{"formula": "HgZnSeTe", "sg": "R3m", "case": "uniaxial strain ∥ [112̄0]: +2%", "xc": "vdW-DF-cx", "min. optical phonon freq. at Γ (imag. as negative) [cm-1]": 15.98}
{"formula": "KCuO", "sg": "P4/mmm", "xc": "PBE", "E_form [eV/atom]": -0.9}
{"formula": "WTi₂Se₆", "sg": "C2/m", "xc": "r2SCAN+rVV10", "volume [Å³ per atom]": 21}
{"formula": "As2Si3O9", "sg": "P63/m", "xc": "MACE-MPA-0+D3(BJ) (machine-learned potential)", "volume [Å³ per atom]": 14}
{"formula": "InS", "case": "2D sheet", "xc": "PBEsol+D3(BJ)", "IP [eV]": 6.3}
{"formula": "TiTa2Nb2N5", "sg": "C2/m", "xc": "PBE", "calculated Eg [eV]": 0.0}
{"formula": "GeSi₃", "sg": "P2₁/m", "case": "P = 1.5 GPa", "xc": "PET-OMat-S (machine-learned potential)", "volume [Å³ per atom]": 21}
{"formula": "Sn₂AsBr", "sg": "Amm2", "case": "P = 1 GPa", "xc": "rVV10", "a [Å]": 4.290, "unit-cell edge length b [Å]": 4.367, "cell parameter along the c axis [Å]": 12.09, "mass density [g cm⁻³]": 5.753, "average nearest-neighbour interatomic distance [Å]": 2.865, "smallest first-neighbour distance of tin [Å]": 2.655}
{"formula": "TiWO₅", "sg": "Pmn2₁", "case": "biaxially strained by +1.5% in the (100) plane", "xc": "PBE", "maximum distance from W to its first-shell neighbors [Å]": 2.208, "εzz (z normal to the (100) plane) [%]": -0.834}
{"formula": "R8 Si", "sg": "R3̄", "xc": "PBEsol", "remark": "without LO-TO splitting", "ω_max(Γ) [cm-1]": 489, "observed": "Si (diamond, Fd-3m): highest zone-centre phonon = 520.2 cm⁻¹ (single crystal, 298 K, Raman scattering)"}
{"formula": "In₂Ga₂SSe₃", "case": "2D sheet, strained -1.5% along both in-plane axes", "xc": "PBEsol", "calculated minimum direct energy gap [eV]": 1.884}
{"formula": "HfZrTiS₆", "sg": "R3", "xc": "PBE+D3(BJ)", "volume [Å³ per atom]": 20}
{"formula": "TaNbAsSb", "sg": "Pc", "xc": "PBE", "E_form [eV/atom]": -0.3}
{"formula": "BaAl₂ZrO₆", "sg": "P4/mmm", "xc": "MACE-MPA-0 (machine-learned potential)", "bulk modulus B [GPa]": 175}
{"formula": "CdSnSbBi", "sg": "Pmm2", "case": "biaxially strained by -2% in the (100) plane", "xc": "rev-vdW-DF2", "remark": "doubtful", "E(ε) − E(0) [meV per atom]": 3.364}
{"formula": "GaAl₂N₃", "sg": "Pm", "case": "uniaxial strain ∥ [010]: -0.5%", "xc": "PET-MAD-S 1.6 (machine-learned potential)", "volume [Å³ per atom]": 11}
{"formula": "SnGe7S2Se6", "sg": "Pm", "xc": "LDA (VWN)", "calculated Eg [eV]": 0.6}
{"formula": "rutile-type IrO₂", "case": "biaxially strained by -1% in the (110) plane", "xc": "r2SCAN", "density of states N(E) averaged over approximately EF ± 0.2 eV [states/eV per atom]": 0.479, "E(ε) − E(0) [meV per atom]": 5.286, "⟨σ∥⟩ (tension positive) [GPa]": -7.657}
{"formula": "Ni2GeSi", "sg": "Pmc21", "case": "+1% uniaxial strain along [001]", "xc": "MACE-MPA-0 (machine-learned potential)", "E(ε) − E(0) [meV per atom]": 0.492, "axial stress under uniaxial loading (tensile positive) [GPa]": 1.225}
{"formula": "InGaScAlO₆", "sg": "Cm", "case": "uniaxial strain ∥ [010]: +3%", "xc": "GLLB-SC", "calculated Eg [eV]": 4.8}
{"formula": "HfZr₂N₃", "sg": "Cm", "case": "uniaxial strain ∥ [001]: -1.2%", "xc": "r2SCAN", "volume [Å³ per atom]": 12}
{"formula": "LiFeP", "sg": "P4/nmm", "case": "+1.5% uniaxial strain along [001]", "xc": "LDA", "calculated Eg [eV]": 0.0}
{"formula": "AgCu₄Al₅", "sg": "C2/m", "case": "uniaxial strain ∥ [010]: +2.4%", "xc": "PET-OMat-S (machine-learned potential)", "volume [Å³ per atom]": 15}
{"formula": "GaAlAs₂", "sg": "Cm", "case": "uniaxial strain ∥ [100]: +1.6%", "xc": "TPSS", "electron effective mass [m_0]": 0.08}